As measured, unstrained LiCoO2 (hexagonal, ordered rocksalt, R-3m) has a = 2.815, c = 14.05 Å (298 K). As measured, unstrained LiCoO2 (layered rhombohedral, R-3m) has a density of 5.05 g/cm³. r2SCAN predicts that layered LiCoO2 in R-3m (+3.6% uniaxial strain along [1-100]) has a cell length a of 2.880 Å, a lattice parameter c of 13.85 Å, a calculated density of 5.014 g/cm3, a ⟨d_NN⟩ of 1.957 Å, a shortest Co–neighbor distance in the first coordination shell of 1.918 Å and a longest Co–neighbour distance in the first coordination sphere of 1.944 Å.

r2SCAN predicts that ZnAlAsS in No. 160 (under biaxial strain of -1.2% in the (0001) plane) has a cell length a of 3.883 Å, a lattice parameter c of 19.18 Å, a calculated density of 3.964 g/cm3, a ⟨d_NN⟩ of 2.348 Å, a shortest S–neighbor distance in the first coordination shell of 2.303 Å and a longest S–neighbour distance in the first coordination sphere of 2.394 Å.

r2SCAN gives ordered Ge0.5Si0.5C in No. 160 (at 10 gigapascals) a cell length a of 3.102 Å, a lattice parameter c of 15.91 Å, a calculated density of 4.684 g/cm3, a ⟨d_NN⟩ of 1.749 Å, a shortest Ge–neighbor distance in the first coordination shell of 1.939 Å and a longest Ge–neighbour distance in the first coordination sphere of 1.939 Å.

r2SCAN gives MoAlSb in I4mm a cell length a of 3.453 Å, a lattice parameter c of 8.577 Å, a calculated density of 7.947 g/cm3, a ⟨d_NN⟩ of 2.770 Å and an Al–neighbour distance averaged over the 10 closest atoms of 2.839 Å.